Simulation summary

orthorhombic Bi3O4ScSe2 (space group #38) by DFT (PBE) -> mean interatomic distance between scandium and its 4 nearest neighbouring atoms 2.094 Å